Q: What does DFT (PBEsol) give for tetragonal CoNi5Cu4 in P4/mmm, #123 (-1.6% uniaxial strain along [100])?
A: The cell length c is 17.76 Å, the theoretical density is 9.459 g/cm³, the nearest-neighbor distance averaged over all atoms is 2.428 Å, the minimum first-shell coordination distance d_min of Ni is 2.425 Å, the largest Ni–ligand distance in the first coordination shell is 2.512 Å and the ⟨ε⊥⟩ is 0.504 %.

Task: estimate the DFT (r2SCAN) result for Zr2Pd2InP in I-42d (+1.5% biaxial strain in the (100) plane).
Answer: cell length c 12.70 Å, theoretical density 7.441 g/cm³, nearest-neighbor distance averaged over all atoms 2.661 Å, minimum first-shell coordination distance d_min of Pd 2.626 Å, largest Pd–ligand distance in the first coordination shell 2.774 Å and lattice strain Δd/d0 of the (100) planes -1.589 %